With RPBE at r2SCAN's lattice, we obtain for a nearest-neighbor Sn_In–O_P pair in zinc blende InP (F4̄3m, no. 216) (charge state 0, C_3v symmetry) an average distance between the defect O and its 3 neighbouring In atoms in a supercell of 64 lattice sites sampled at a single k-point of 2.205 Å.
Calculations on a Zn atom (bonded to 5 O; 3.04 Å from the defect) at interstitial H (charge -1; as a hydroxyl; nearest metals Zn at 2.5 Å, Ga at 2.5 Å, Zn at 2.6 Å, Zn at 2.7 Å and Zn at 3.0 Å) in amorphous Ga-Zn-O with Ga:Zn = 1:2 with HSE06 on r2SCAN geometries (remark: such values missed their lab check; a learned potential made the glass; metals trap two of the electrons, and in HSE06 such forms are almost never as stable as charge +1; includes a lasting rearrangement of the glass) yield a ⁶⁷Zn quadrupolar coupling constant C_Q of 21.4 MHz.
Calculations on a C atom (in C2H6N; bonded to 3 H and N; one of 2 alike) of the adsorbed product of the step Ti(NMe2)4 → Ti(NMe2)3* + NMe2* on bare Cu(100) (coverage 0.99 per nm²) with r2SCAN ΔSCF on r2SCAN+rVV10 geometries (remark: its lab check passed, but had no case like this; the product may have lower forms) yield a C 1s binding energy (referenced to the Fermi level, calibrated to one measured line) of 285.24 eV.
With optB88-vdW//rev-vdW-DF2, we obtain for atomic I adsorbed on Co/Si-terminated CoSi(100) precovered with 3.4 CH₂CHCH₂ per nm² (1.17 nm² surface supercell) (remark: the same calculation in rev-vdW-DF2 missed its lab check on clean surfaces) an adsorbate binding energy (negative = attractive) of -2.76 eV and an adsorption energy relative to that on the clean surface (positive = destabilized) of -0.07 eV.
Calculations on the Sn_Pb defect in orthorhombic perovskite PbZrO₃ (Pbam, no. 55) (lattice site 4g, 4 bonds to O averaging 2.50 Å) with r2SCAN meta-GGA yield a Bader charge on Sn for defect charge state q = -4 of -0.18 e.
With rev-vdW-DF2, we obtain for the reaction SiCH3* + H* → CH4* + Si* on W(110) (remark: not checked against measurements) a reaction energy with each species adsorbed separately of 0.86 eV.
Calculations on the short-circuited Rh/o-Hf₀.₅Zr₀.₅O₂/Rh heterostructure (polar Pca2_1 phase, all layers (111)-oriented) (6 cation planes thick, ordered alloy, fcc Rh strained to fit the film, abrupt single-domain model, polarization counted from cubic fluorite, polarized from bottom to top, with one O vacancy just above cation plane 4 from the bottom (by its place in the cubic fluorite), on a site that is fourfold in the bulk, one per 45 Å², neutral cell, planes counted from the interface that the polarization points away from) with r2SCAN+rVV10 (remark: not checked against measurements) yield a N(E_F) in cation plane 1 of 0.052 per eV per cation, a N(E_F) in cation plane 2 of 0.0040 per eV per cation, a N(E_F) in cation plane 3 of 0.032 per eV per cation, a N(E_F) in cation plane 4 of 0.38 per eV per cation, a N(E_F) in cation plane 5 of 0.15 per eV per cation and a N(E_F) in cation plane 6 of 0.090 per eV per cation.
Calculations on the reaction Ti* + CF3COOH(g) → Ti(CF3COO)* + H* (on O) at a top Ti atom (originally bonded to 5 O) on bare anatase TiO₂(101) (surface unit cell of 1.55 nm²) with rev-vdW-DF2//r2SCAN+rVV10 (remark: not checked against measurements) yield a ligand-uptake reaction energy of -1.23 eV.
With r2SCAN-D4/SMD//B3LYP-D4, we obtain for the aqueous cleavage of the Si-O bond of Si(OH)3-OSi(OH)2F (a cluster model of SiO2) by water (3 further explicit waters, in pure water, associative path) (remark: this method missed its lab check; the change with temperature is unreliable) a log10 of the Eyring rate constant per bond (s⁻¹) in pure water at 80 °C of 1.8 and a log10 of the Eyring rate constant per bond (s⁻¹) in pure water at 160 °C of 1.9.
With ωB97M(2) with measured sublimation enthalpies and rev-vdW-DF2's formation energy of the solid, we obtain for the reaction 11/2 Al(N(CH3)2)3(g) + Ni(CH2CHCH2)Cp(g) → NiAl3(s) + 5/2 AlCp(g) + 12 CH3NCH2(g) + 9/2 HCN(g) + 16 H2(g) (remark: the same calculation in ωB97M-V missed its lab check) a heat of reaction at 298 K (ΔH) of 27.91 eV.
With DD-PBE0 on r2SCAN geometries, we obtain for an Ni atom dissolved interstitially in amorphous LaAlO₃ (charge state 0, averaged over cells) (remark: not checked against measurements; a learned potential made the glass) a migration barrier over 10 Å from the lowest-energy site of 2.07 eV.
With r2SCAN+rVV10, we obtain for the Ag(111)/wz-ZnO(0001)/Ag(111) heterostructure under short-circuit conditions (ferroelectric: 8 cation layers, single domain, electrodes: FCC Ag strained to the ferroelectric, interfaces: abrupt) (remark: this method missed its lab check; sensitive to the k-mesh; a band edge is near the Fermi level in r2SCAN+rVV10, so carriers may spill into the film; includes any change in the interface's bonding) an electron barrier change ΔΦ_n upon polarization switching (away from the electrode minus toward it) of 0.35 eV and an effective screening length λ_eff of 0.018 Å.
With rev-vdW-DF2, we obtain for the band of the O-H stretch of weakly hydrogen-bonded OH bonded to Hf and Si (one mode per cell) at the reacting site after the step Ta-O-H* + HfCl4 → Ta-O-HfCl3* + HCl (earlier: TaCl5 binds at O-H and loses Cl as HCl, then H2O replaces the grafted group's Cl with OH, releasing HCl (four times)) on α-cristobalite SiO₂(101) slab bearing 4.9 single silanols (≡Si-OH) per square nanometer of surface (1.6 nm² supercell) (remark: the product may have lower forms) a mean bond distance of the stretching bonds of 0.988 Å.
Calculations on the band of the Hf-Cl stretch of Cl bonded to Hf (mixed with the Hf-O stretch of O bonded to Hf and three Zr; one mode per cell) at the reacting site after the step O-H* + O-HfCl3* → (O)2HfCl2* + HCl (earlier: HfCl4 binds at O-H and loses Cl as HCl) on hydroxylated m-ZrO₂(1̄11) (4.5 μ-OH per nm²) (1.3 nm² supercell) with r2SCAN+rVV10 (remark: the product may have lower forms) yield a mean bond distance of the stretching bonds of 2.363 Å and a Cartesian interatomic force constant along the bond of 12.1 eV/Å².
With RPBE//rev-vdW-DF2, we obtain for the reaction Ti(N(CH3)2)2Cl2* → Ti(CH3NCH2)(N(CH3)2)Cl2* + H* on Al-terminated Al3Ti(110) precovered with 2.9 N(CH3)2 per nm² (1.4 nm² surface supercell) (remark: the program warned about an electronic state; the layer rearranges into a higher form than its reference, and a lower one may exist) an E_TS relative to the gas-phase reactant of 3.63 eV and a TS energy shift, covered minus clean surface, gas-referenced of 2.09 eV.
Calculations on the reaction Se-Se + H2 → Se-H + H-Se of one molecule with one Se-Se bond in amorphous GeSe₂ network (typical single bond, r = 2.34 Å, attacked Se (1 Se, 1 Ge), leaving Se (1 Se, 1 Ge, 102° to the bond)) with r2SCAN on r2SCAN+rVV10 geometries (remark: barely checked against measurements; a learned potential made the glass; other bonds change too; probably about 0.2 eV too low, to judge by coupled cluster on molecules) yield a saddle-point energy (isolated molecule + pristine glass taken as zero) of 2.03 eV and an E_act with respect to the molecule's most favorable state next to the bond of 1.83 eV.
With DD-PBE0, we obtain for N_O in amorphous Ga-Zn oxide (Ga:Zn = 2:1) (site: O, original bonds: O–Ga 1.82 Å, O–Ga 1.95 Å, O–Zn 1.98 Å) (remark: a learned potential made the glass; not checked against measurements, and a related check on crystals missed; one site in one model) a (+/-) thermodynamic transition level below the conduction band edge of 1.46 eV and a (+/-) thermodynamic transition level above the valence band edge of 3.04 eV.
Calculations on Zr adatom on a free-standing GaSe monolayer containing a single top-layer Se vacancy with rev-vdW-DF2 on r2SCAN+rVV10 geometries (remark: the same calculation in r2SCAN+rVV10 missed its lab check; a lower state that displaces an atom of the sheet isn't counted) yield a binding energy at the most stable site, relative to the free atom (positive = bound) of 5.77 eV and an energy change from an adatom on the pristine sheet to the most stable site of -0.55 eV.
Calculations on the reactant complex of the gas-phase insertion TaH3Cp2 + SiCl2 → TaH2(SiHCl2)Cp2 (2S+1 = 1) with ωB97M-V//ωB97X-D3(BJ) (remark: not checked against measurements) yield a 298 K enthalpy referenced to the isolated reactants of -77.9 kJ/mol.
Calculations on O interstitial near the Ge(001) interface with Al₂O₃ (0.5 Å into the Ge from interface 2, the lower (001) face of Ge against Al2O3, bonded to 3 Ge at charge 0, bonded to 1 Al + 2 Ge at charge -2, Fermi level at the VBM of Ge, against O2 molecules) with HSE06 hybrid DFT (remark: one site in one model; includes a wider rearrangement of the stack; the defect moves or rebonds away from this site; not converged with the cell's size; not checked against measurements) yield a formation energy, charge state -1 of -0.96 eV.
With PBEsol on HSE06 geometries, we obtain for Os on Al's site in α-Al2O3 (R-3c) (charge +2, spin 3/2, about C3 symmetry, nucleus: Al with 6 O at 1.84 to 1.98 Å, 3.52 Å from the atom with the most spin, mean of 3 alike) a ∫(ρ↑ − ρ↓) dV over the atom's Voronoi cell of 0.004 electrons.
Calculations on the reaction Si-O + NH3 → Si-NH2 + H-O of one molecule with one Si-O bond in amorphous La2Si2O7 (mean over 2 typical bonds) with r2SCAN+rVV10 (remark: barely checked against measurements; a learned potential made the glass; probably about 0.2 eV too low, to judge by coupled cluster on molecules; the search is unsure in glasses with a metal; at some sites the attacked bond doesn't fully break; a higher saddle may lie on the way; includes the molecule's move from another atom, where it may react more easily) yield an E_act with respect to the molecule's most favorable state next to the bond of 1.82 eV.
Calculations on the substitutional Ti-Ti pair on Co sites in Co (Fm3̄m, no. 225) (108-site supercell, 3.44 Å apart on lattice sites 3.51 Å apart, 4 shared host neighbours, parallel moments) with r2SCAN meta-GGA yield a change in relaxation volume upon pair formation of -0.4 Å^3, a greatest distance moved by a host atom of 0.09 Å, a Bader charge on Ti of 1.32 e, a nearest Ti–Co separation of 2.52 Å and a displacement of Ti from the ideal lattice site of 0.04 Å.
Calculations on dissolved Ru in HfC (Fm-3m) (rich limits set by the pure elements or spontaneous vacancies, ignoring other compounds) with RPBE on r2SCAN geometries (remark: not checked against measurements) yield an equilibrium interstitial diffusion activation energy Q in the Hf-rich limit, measured from its lowest-energy site of 5.93 eV and an equilibrium interstitial diffusion activation energy Q in the C-rich limit, measured from its lowest-energy site of 7.05 eV.